NaDyPb₂ (No. 123) by r²SCAN -> ρ 8.79 g/cm^3, formation energy with respect to competing phases 35 meV atom⁻¹, density of states at the Fermi energy 0.34 per eV per atom
AgGaAl6 (R-3m) by r²SCAN -> ρ 4.35 g/cm^3, formation energy with respect to competing phases 31 meV atom⁻¹, cohesive energy 3.39 eV/atom, density of states at the Fermi energy 0.36 per eV per atom
Cs₂Pd₃Bi₃ (No. 187), spin polarization neglected by r²SCAN+rVV10 -> ρ 7.47 g/cm^3, cohesive energy 3.18 eV/atom, density of states at the Fermi energy 0.492 per eV per atom
lithium metaborate (No. 33) by r²SCAN -> ρ 2.88 g/cm^3, formation energy with respect to competing phases -27 meV atom⁻¹, cohesive energy 5.93 eV/atom; vs lab value: LiBO2 (P21/c): density = 2.18 g/cm³
LaNiSb₃ (No. 107) by r²SCAN -> ρ 7.24 g/cm^3, formation energy with respect to competing phases 243 meV atom⁻¹, cohesive energy 3.73 eV/atom, density of states at the Fermi energy 0.66 per eV per atom
ZrSn₆F₁₆ (No. 15) by r²SCAN+rVV10 -> ρ 4.97 g/cm^3, cohesive energy 4.56 eV/atom
LaRh₃Ga₂ (No. 191) by r²SCAN+rVV10 -> ρ 9.39 g/cm^3, formation energy with respect to competing phases -62 meV atom⁻¹, cohesive energy 5.49 eV/atom, density of states at the Fermi energy 0.53 per eV per atom
YBC (No. 12) by r²SCAN+rVV10 -> ρ 4.46 g/cm^3, cohesive energy 6.71 eV/atom, density of states at the Fermi energy 0.205 per eV per atom
Ca₃PCl₃ (No. 221) by r²SCAN+rVV10 -> ρ 2.37 g/cm^3, formation energy with respect to competing phases -34 meV atom⁻¹, cohesive energy 4.38 eV/atom
YHf2NbO8 (P2/c) by r²SCAN -> ρ 7.88 g/cm^3, formation energy with respect to competing phases 70 meV atom⁻¹, cohesive energy 7.40 eV/atom
CaMgIn (No. 189) by PBEsol -> ρ 3.80 g/cm^3, density of states at the Fermi energy 0.25 per eV per atom
AcAu₂Si₂ (No. 139) by r²SCAN -> ρ 10.70 g/cm^3, formation energy with respect to competing phases 79 meV atom⁻¹, cohesive energy 4.50 eV/atom, density of states at the Fermi energy 0.33 per eV per atom
magnesium indium selenide (No. 166) by r²SCAN+rVV10 -> ρ 4.98 g/cm^3, formation energy with respect to competing phases -11 meV atom⁻¹, cohesive energy 3.47 eV/atom
Cd₂SCl₂ (No. 164) by r²SCAN+D4 -> ρ 4.72 g/cm^3
Li12Zn3Al3Sn2 (R3m) by PBEsol -> ρ 3.20 g/cm^3, density of states at the Fermi energy 0.24 per eV per atom
Ca₃MgTiN₄ (No. 52) by r²SCAN -> ρ 3.09 g/cm^3, formation energy with respect to competing phases 43 meV atom⁻¹, cohesive energy 4.81 eV/atom
Li₄IrH₃ (No. 164) by r²SCAN -> ρ 5.12 g/cm^3, density of states at the Fermi energy 0.157 per eV per atom
Rb₂LiCuI₄ (No. 121) by r²SCAN -> ρ 4.37 g/cm^3, formation energy with respect to competing phases 47 meV atom⁻¹, cohesive energy 2.72 eV/atom
Na₃WN₃ (No. 9) by r²SCAN -> ρ 4.60 g/cm^3, formation energy with respect to competing phases -59 meV atom⁻¹, cohesive energy 4.26 eV/atom
CaMoO₃ (No. 74) by r²SCAN -> ρ 5.11 g/cm^3, formation energy with respect to competing phases 56 meV atom⁻¹, cohesive energy 5.84 eV/atom, density of states at the Fermi energy 0.33 per eV per atom; vs lab value: CaMoO3 (perovskite type, Pnma): density = 5.171 g/cm³ (X-ray cell volume)
gamma-LiAlSiO₄ by r²SCAN -> ρ 2.60 g/cm^3, formation energy with respect to competing phases 28 meV atom⁻¹, cohesive energy 6.04 eV/atom; vs lab value: LiAlSiO4 (low eucryptite, trigonal): density = 2.67 g/cm³ (293 K)
YBiNb2O8 (C2) by r²SCAN -> ρ 6.63 g/cm^3, formation energy with respect to competing phases 13 meV atom⁻¹, cohesive energy 6.37 eV/atom
KCuAu₂S₂ (No. 11) by r²SCAN -> ρ 6.06 g/cm^3, formation energy with respect to competing phases 20 meV atom⁻¹, cohesive energy 3.45 eV/atom
Y2CoRuGa (Imm2) by PBEsol -> ρ 7.30 g/cm^3, density of states at the Fermi energy 0.61 per eV per atom
AuGaTe (R3m) by r²SCAN -> ρ 7.15 g/cm^3, formation energy with respect to competing phases 175 meV atom⁻¹, cohesive energy 2.97 eV/atom
SrSmO(BO3) (R32) by r²SCAN -> ρ 5.32 g/cm^3
w-aluminium nitride by r²SCAN+rVV10 -> ρ 3.28 g/cm^3, formation energy with respect to competing phases -1655 meV atom⁻¹, cohesive energy 5.95 eV/atom; vs lab value: density = 3.26 g/cm³ (wurtzite, 300 K), cohesive energy = 5.8 eV per atom (hexagonal, atomization energy from thermochemical data at 298 K)
NaInSiO₄ (No. 62) by r²SCAN+rVV10 -> ρ 4.57 g/cm^3, formation energy with respect to competing phases -15 meV atom⁻¹, cohesive energy 5.34 eV/atom
NbO₂(OCN) (No. 4) by rev-vdW-DF2 -> ρ 3.08 g/cm^3
calcium metagermanate wollastonite by r²SCAN+rVV10 -> ρ 3.73 g/cm^3, formation energy with respect to competing phases 33 meV atom⁻¹, cohesive energy 5.53 eV/atom; vs lab value: density = 3.75 g/cm³ (wollastonite type)
Tl2HgSnSe4 (I-42m) by r²SCAN -> ρ 7.47 g/cm^3, formation energy with respect to competing phases -9 meV atom⁻¹, cohesive energy 2.69 eV/atom; vs lab value: density = 7.7871 g/cm³ (tetragonal, X-ray density)
SrPd₂Ge (No. 194) by r²SCAN -> ρ 7.12 g/cm^3, formation energy with respect to competing phases 42 meV atom⁻¹, cohesive energy 4.16 eV/atom, density of states at the Fermi energy 0.49 per eV per atom